First-principles data

| compound | case | functional | remark | result |
|---|---|---|---|---|
| β-Si3N4(0001) terminated with 6.0 NH2 and 6.0 NH groups per nm² | reaction N-H* + SiHMe3 → N-SiMe3* + H2 (first ligand exchange), 1.50 nm² surface cell | HSE06-D3(BJ)//r²SCAN+rVV10 | r2SCAN+rVV10 missed its lab check on barriers | E(TS) − E(adsorbed reactants) 1.77 eV; TS energy relative to isolated reactants 1.35 eV; reverse activation barrier Ea,r with respect to the adsorbed products 2.19 eV; overall Ea (max. rise from any state to a later state, incl. desorption) 1.77 eV |
| Ge(100)-(2×1), with one H on each dimer atom | etch step (*Ge)2GeCl2 → the surface without it + GeCl2(g) (GeCl2 leaving; once the site has reacted with 1 HCl), 1.28 nm² cell | r²SCAN+rVV10 | this method missed its lab check on barriers; the saddle may be that of another motion | Ea 2.11 eV; reverse activation barrier with respect to the adsorbed final state 0.11 eV; overall Ea (max. rise from any state to a later one, incl. desorption) 2.62 eV |
| amorphous SiO2 with 4.1 F per nm² | etch step (*O)2SiF2 + ClF3(g) → (*O)SiF3 + *OClF2 (ClF3 breaking the Si-O back bond; once the site has reacted with 1 HF), at the Si that starts bonded to F at 1.56, F at 1.57, O at 1.60 and O at 1.60 Å, whose 1.60 Å bond breaks, 1.45 nm² cell | RPBE//r²SCAN+rVV10 | r2SCAN+rVV10 missed its lab check on barriers; a lower path may exist; one patch of a glass that a learned potential made; one site of one small amorphous model; the surface is metastable, as it has a lower form | E(TS) − E(adsorbed reactants) 0.89 eV; TS energy relative to isolated reactants 1.20 eV; reverse activation energy 0.88 eV; overall energy barrier (largest rise from any state to a later one) 1.20 eV |
| silicon (110) passivated with hydrogen except at the sites involved | reaction Ge2H5* + H* → GeH2* + GeH4(g) (elimination from an adsorbed fragment; the group's GeH3 leaves with the other site's H, and its Ge atom bonds to that site) at two bonded surface atoms (Ge-Ge2H5 and Ge-H), 1.25 nm² surface cell | r²SCAN+rVV10 | not checked against measurements; the saddle may be that of another motion | Ea 2.26 eV; reverse activation barrier Ea,r with respect to the adsorbed products 0.67 eV |
| amorphous phase of ZnSnO3 | reaction Zn-O + H2O → Zn-OH + H-O of one molecule with one Zn-O bond, one typical scissile bond of 2.06 Å, first coordination shell of the attacked Zn: 4 O, of the leaving O: 3 Zn, 1 Sn at 86°, 109° and 118° from the bond | r²SCAN on r²SCAN+rVV10 geometries | barely checked against measurements; a learned potential made the glass; other bonds change too; probably about 0.2 eV too low, to judge by coupled cluster on molecules; the search is unsure in glasses with a metal; includes the molecule's move from another atom, where it may react more easily | transition-state energy above the molecule's lowest state beside the bond 0.27 eV |
| silicon (100)-(2×1) with a single chlorine on each dimer atom | etch step Cl(g) → Cl (on its neighbour Si), with none of the surface's bonds parted (the first reaction of Cl• near the C-Si back bond of (*Si)2(*SiCl)CCl; C in place of the reacting Si atom), surface unit cell of 1.18 nm² | r²SCAN+rVV10 | this method missed its lab check on barriers; a structure isn't fully relaxed; another bond may react more easily; its electronic state is in doubt; semilocal DFT tends to lower or remove radicals' barriers; the etchant has already bound at the start; the saddle may be that of another motion | Ea from the initial state of the path 0.14 eV |